According to r2SCAN, Sb at the Σ9 (114)[1-10] symmetric tilt grain boundary in bcc Mo (one solute atom per 0.84 nm²) (remark: this method missed its lab check) has a segregation energy at the preferred site with respect to the substitutional position in bulk Mo (negative = exothermic) of -1.09 eV.
According to r2SCAN, an O atom (bonded to 2 In and 2 Ga; 2.47 Å from the defect) at an O vacancy with one H 3.5 Å away (charge -1; as H on metal; the missing O was bonded to 2 In and 1 Zn; the metals nearest to the vacant site are In at 1.6 Å, Zn at 1.7 Å, Zn at 1.8 Å, In at 3.6 Å and Zn at 4.0 Å) in non-crystalline In–Ga–Zn oxide with [In]:[Ga]:[Zn] = 2:1:2 (remark: such values missed their lab check; a learned potential made the glass; metals trap two of the electrons, and in HSE06 such forms are almost never as stable as charge +1) has a ¹⁷O quadrupole coupling constant (C_Q) of 3.00 MHz and an EFG tensor asymmetry of 0.07.